Calculated properties

formula & case & functional & remark & result \\
\hline
beta-Ga2O3 & C_O–H_i, O site with 3 Ga ligands, mean bond length 1.91 Å, net spin moment 0 μB when the charge is +3 and 1 μB when it is +2, metastable geometry at charge +3 & hybrid DFT (HSE06) & it has rearranged away from the named sites; one charge is never the lowest (negative U); from an extrapolated curve; such barriers missed their lab check, and real ones can be far lower & classical electron trapping barrier from configuration-coordinate potential energy curves, defect charge +3 before capture 0.10 eV \\
4H-SiC & As_Si–H_i, Si site with quasi-cubic stacking, spin magnetic moments of 1 μB in the +1 charge state and 0 μB in the 0 charge state, with the 0 state in a metastable atomic configuration & HISS & one charge is never the lowest (negative U); such barriers missed their lab check, and real ones can be far lower & classical electron trapping barrier from configuration-coordinate potential energy curves, defect charge +1 before capture 1.09 eV; Marcus electron-capture barrier, q = +1 0.77 eV; classical thermal barrier for hole capture from the 1D configuration-coordinate model, starting charge state 0 0.44 eV; Marcus activation energy for hole capture by the defect in charge state 0 0.35 eV \\
baddeleyite-type HfO2 & W_i center, total spin moment of 1 μB in the +5 charge state and 0 μB in the +4 charge state & DFT (r2SCAN) & the spin is unsure; an unsure charge correction; such barriers missed their lab check, and real ones can be far lower & classical electron trapping barrier from configuration-coordinate potential energy curves, defect charge +5 before capture 2.21 eV; Marcus electron-capture barrier, q = +5 2.11 eV \\